Calculated properties

Crystal, Case, Functional, Remark, Result
Al–Cl scission step Al(CH3CH(CH2)CH3)2Cl* → Al(CH3CH(CH2)CH3)2* + Cl* on the Al-terminated D023 ZrAl3(110) slab, -, r2SCAN+rVV10//rev-vdW-DF2, this method puts whole depositions too far uphill, reaction energy for separately adsorbed reactants and products -0.09 eV
scission of surface-bound CH2C into surface-bound CH2 and a carbon adatom on Ir(100), -, RPBE//rev-vdW-DF2, not checked against measurements, reaction energy for separately adsorbed reactants and products -0.08 eV
reaction Mo((CH3)3CN)2(N(CH3)2)2* → Mo(CH3C(CH2)(CH3)N)((CH3)3CN)(N(CH3)2)2* + H* on Si-terminated Mo3Si(110), -, RPBE//rev-vdW-DF2, this method puts whole depositions too far uphill, reaction energy for separately adsorbed reactants and products 0.14 eV
reaction Mo(CH3C(O)CC(CH3)O)(acac)* → Mo(acac)* + CH3C(O)CC(CH3)O* on Mo(110) precovered with 11.4 O per nm², "1.75 nm² cell, acac: acetylacetonate", RPBE//rev-vdW-DF2, "this method puts whole depositions too far uphill; the layer rearranges into a higher form than its reference, and a lower one may exist; an adsorbed state may be short-lived; the layer has a lower arrangement that the search missed", reaction energy for separately adsorbed reactants and products -2.18 eV
CH3OH* → CH3O* + H* on Ru(10-15) already carrying 8.9 × 10¹⁴ CO/cm², surface cell area 1.35 nm², r2SCAN+rVV10//rev-vdW-DF2, "not checked against measurements; the layer rearranges into a higher form than its reference, and a lower one may exist; the search may have missed a lower arrangement of the layer", reaction energy for separately adsorbed reactants and products -0.36 eV
the reaction CH3CH2CH* → CH3CH2C* + H* on Al/Cu-terminated θ-CuAl2(101), -, RPBE//rev-vdW-DF2, not checked against measurements, reaction energy for separately adsorbed reactants and products 0.43 eV
Si(CH3)3(OC(CH3)(CHC(CH3)(O)))* → Si(CH3)2(OC(CH3)(CHC(CH3)(O)))* + CH3* on the Ni(111) surface, -, rev-vdW-DF2, not checked against measurements, reaction energy for separately adsorbed reactants and products -0.33 eV
H-elimination step cyclo[CH2CH2CH2CH2CHCH]* → cyclo[CH2CH2CH2CHCHCH]* + H* on an Pt(111) slab, -, rev-vdW-DF2, not checked against measurements, reaction energy for separately adsorbed reactants and products -0.37 eV
glassy AlOF, "ligand transfer F* + Zn(C2H5)2 → C2H5* + ZnF(C2H5), which hands C2H5 to a top Al atom (originally bonded to 4 F and 2 O), 1.39 nm² surface cell", ωB97M-V//r2SCAN+rVV10, not checked against measurements; one site of one small amorphous model; the ligand ends on another atom; the starting site has a lower form, energy of the separated products relative to the most strongly bound state found 2.41 eV
Si40O70 model of amorphous SiOₓ with x = 1.75, "reaction Si-Si + NH3 → Si-NH2 + H-Si of one molecule with one Si-Si bond, one typical bond, r = 2.31 Å, attacked Si with CN_O = 3 and CN_Si = 1, leaving Si with CN_O = 3 and CN_Si = 1, leaving-atom angles to the bond 104°/112°/113°", PBE0-D3(BJ) on r2SCAN+rVV10 geometries, the same calculation in r2SCAN+rVV10 missed its lab check on reaction energies; the glass is a bond-switching model, reaction energy relative to the gas-phase molecule and the pristine glass (negative = exothermic) 0.55 eV
elementary step SiH3N(CH3)2* → SiH2N(CH3)2* + H* at the Si/Ti-terminated (0001) surface of Ti5Si3, -, optB88-vdW//rev-vdW-DF2, not checked against measurements; the program warned about an electronic state, reaction energy for separately adsorbed reactants and products -1.16 eV
reaction SiH2I2* → SiH2I* + I* on Ni-terminated δ-Ni2Si(100) (axes b < a < c) precovered with 5.7 CO per nm², surface cell area 1.05 nm², rev-vdW-DF2, "not checked against measurements; the layer rearranges into a higher form than its reference, and a lower one may exist; it may split as it lands", reaction energy for separately adsorbed reactants and products -0.67 eV
hydrogenated amorphous SiCN with 21 atomic percent hydrogen (simulated as Si46N32C26H28), "reaction Si-N + H2 → Si-H + H-N of one molecule with one Si-N bond, one typical 1.74 Å Si–N bond, bonded neighbours: 2 N and 2 C for the target Si, 3 Si for the outgoing N, whose back-bonds lie at 90° and 129° to the bond", r2SCAN+rVV10, this method missed its lab check on reaction energies; the glass is a bond-switching model; other bonds change too; this glass's gap and easiest reactions may be those of defects; the attacked bond doesn't fully break, reaction energy relative to the gas-phase molecule and the pristine glass (negative = exothermic) 1.60 eV
Al2SiO5 glass, "reaction Si-O + H2 → Si-H + H-O of one molecule with one Si-O bond, at a representative 1.62 Å Si–O bond, with the attacked Si coordinated by 5 O, and the leaving O by 1 Si and 2 Al at 93° and 132° to that bond", r2SCAN on r2SCAN+rVV10 geometries, the same calculation in r2SCAN+rVV10 missed its lab check on reaction energies; a learned potential made the glass; other bonds change too; the search is unsure in glasses with a metal; the attacked bond doesn't fully break, reaction energy relative to the gas-phase molecule and the pristine glass (negative = exothermic) 1.74 eV
the reaction Al(CH3CH(CH2)CH3)2Cl* → Al(CH3CH(CH2)CH3)Cl* + CH3CH(CH2)CH3* on Al/Cu-terminated η2-CuAl(001) (axes b < c < a), -, optB88-vdW//rev-vdW-DF2, this method puts whole depositions too far uphill, reaction energy for separately adsorbed reactants and products -0.16 eV
"Ge(111) with a full layer of Br, one on each top Ge atom", "etch step (*Ge)2GeBr2 + Cl(g) → (*Ge)GeBr2Cl + *Ge• (Cl• breaking the Ge-Ge back bond; once the site has reacted with 1 Br2), 1.25 nm² surface cell", rev-vdW-DF2//r2SCAN+rVV10, not checked against measurements; an adsorbed atom starts beneath the surface; includes the strain of a crowded layer; its electronic state is in doubt; other bonds change too; without the halogen atom's spin-orbit coupling, energy of the product relative to the separated reactants -4.81 eV
pristine Al(111) surface, "reaction O2 → O* + O* (dissociative adsorption), 1.10 nm² surface cell", RPBE//r2SCAN+rVV10, not checked against measurements, "E(product) − E(separated reactants) -7.39 eV; reaction energy at the most stable site found, from separated reactants to product -8.05 eV"
reaction HCOOH* → HCO* + OH* on Rh(211) precovered with 1.7 (MeCp) per nm², surface cell area 1.78 nm², r2SCAN+rVV10//rev-vdW-DF2, not checked against measurements; the layer rearranges into a lower form than its reference; the layer has a lower arrangement that the search missed; the slab's lower magnetic state isn't used, reaction energy for separately adsorbed reactants and products -0.72 eV
cleavage of adsorbed C2H2 to adsorbed CHC plus adsorbed H on Ru/Si-terminated CsCl-type RuSi(110) precovered to 9.3 SiCl per nm², surface cell area 0.97 nm², RPBE//rev-vdW-DF2, "not checked against measurements; the surface itself rearranges; the layer rearranges into a lower form than its reference; an adsorbed state may be short-lived; the layer has a lower arrangement that the search missed; the products may have a lower form, or attract", reaction energy for separately adsorbed reactants and products 2.25 eV
otherwise clean Si(001)-2×1 with a top layer of Ge, "reaction CH2* → CH* + H* (decomposition of an adsorbed fragment; the group's H moves to a surface Ge atom that is three or more bonds from its site) bridging neighbouring atoms of two dimers in one row (Ge and Ge), 2.36 nm² supercell", HSE06-D3(BJ)//r2SCAN+rVV10, not checked against measurements; the surface rearranged as it relaxed, "reaction energy (to the product, at the best site found) 0.44 eV"
CH2C(CH2)NH2* → CH2C(CH2)NH* + H* on the Ni/Si-terminated NiSi(010) surface (lattice parameters b < a < c), -, optB88-vdW//rev-vdW-DF2, not checked against measurements, reaction energy for separately adsorbed reactants and products -0.33 eV
bare (110)-oriented In0.5Ga0.5As substrate, "etch step (*AsH)(*Cl)GaCl2 → the surface without it + GaCl3(g) (GaCl3 leaving; once the site has reacted with 3 HCl), 1.46 nm² surface cell", HSE06-D3(BJ)//r2SCAN+rVV10, not checked against measurements; the alloy is an ordered stand-in, net energy change of the reaction ending in isolated products 1.79 eV
the reaction Mo(NH3)(PF3)* → Mo(PF3)* + NH3* on Mo/N-terminated β-Mo2N(001), -, optB88-vdW//rev-vdW-DF2, this method puts whole depositions too far uphill; the program warned about an electronic state, reaction energy for separately adsorbed reactants and products -0.34 eV
fluorinated bixbyite In2O3(111) with 3.4 F/nm², "ligand transfer F* + Hacac → acac* + HF, which hands acac to a top In atom (originally bonded to 3 O and 3 F), 1.78 nm² surface cell", HSE06-D3(BJ)//r2SCAN+rVV10, not checked against measurements; the ligand ends on another atom, "overall reaction energy, separated reactants to separated products -0.35 eV"
dissociation of adsorbed SiFI2 into adsorbed SiFI and I on Mo/Si-terminated tetragonal MoSi2(110), -, r2SCAN+rVV10//rev-vdW-DF2, not checked against measurements, reaction energy for separately adsorbed reactants and products 0.24 eV
"Si(100)-(2×1), with one H on each dimer atom", "etch step (*Si)2(*SiH)SiH + H(g) → (*Si)2SiH2 + *SiH (H• breaking the Si-Si dimer bond; doped with P; P in place of a subsurface Si, two bonds from the site), 1.18 nm² cell", HSE06-D3(BJ)//r2SCAN+rVV10, "not checked against measurements; a state is metallic, and so sensitive to the k-mesh; for very heavy doping, and the dopant's effect is uncertain by about 0.1 eV; its electronic state is in doubt", energy change on forming the product from the separated reactants -1.83 eV
otherwise clean InN(10-10) surface, "reaction SiH4(g) + NH2* → NH(SiH3)* + H2(g) (exchange with a surface group; the molecule's Si atom gives one of its own H atoms to the leaving group, and takes the surface's) at a surface In atom, neighbouring N atom carrying H, lateral cell area 1.61 nm²", r2SCAN+rVV10, not checked against measurements; the surface rearranged as it relaxed, "reaction energy ΔE, separated reactants → separated products -0.47 eV"
HfNF2* → HfF2* + N* on the Hf/N-terminated HfN(100) surface, -, optB88-vdW//rev-vdW-DF2, this method puts whole depositions too far uphill, reaction energy for separately adsorbed reactants and products 2.17 eV
"IrO2 (110) surface, no adsorbates", "etch step *OH + *OH → *O + H2O(g) (H2O forming from OH and a neighbouring OH; once the site has reacted with 2 HBr), 1.20 nm² surface cell", rev-vdW-DF2//r2SCAN+rVV10, not checked against measurements; the initial surface may have a lower form, "energy change of the surface reaction up to the adsorbed products, without desorption 1.37 eV"
a-SiO2 surface with an areal OH density of 4.1 × 10¹⁴ cm⁻², "reaction O-H* + O-Al(NMe2)2* → (O)2Al(NMe2)* + HNMe2 (later ligand exchange; following O-H* + Al(NMe2)3 → O-Al(NMe2)2* + HNMe2; the grafted Al is bonded to one O and one OH of the surface), 1.45 nm² supercell", rev-vdW-DF2//r2SCAN+rVV10, not checked against measurements; one patch of a glass that a learned potential made, "reaction energy at the most stable site found, to the separated products 0.63 eV"
amorphous Si52N56H16 (a model of Si-rich SiN:H at 13 at.% H concentration), "reaction Si-Si + H2 → Si-H + H-Si of one molecule with one Si-Si bond, one typical site, d(Si–Si) = 2.43 Å, attacked Si coordination 1 H + 2 N + 1 Si, leaving Si coordination 3 N + 1 Si, angles to the bond at the leaving atom 91°, 98°, 145°", r2SCAN on r2SCAN+rVV10 geometries, the same calculation in r2SCAN+rVV10 missed its lab check on reaction energies; the glass is a bond-switching model, reaction energy relative to the gas-phase molecule and the pristine glass (negative = exothermic) 0.09 eV
reaction Ti(CH3)2(Cp)* → Ti(CH3)(Cp)* + CH3* on Si-terminated TiSi(210) (axes b < c < a), -, r2SCAN+rVV10//rev-vdW-DF2, this method puts whole depositions too far uphill, reaction energy for separately adsorbed reactants and products -0.20 eV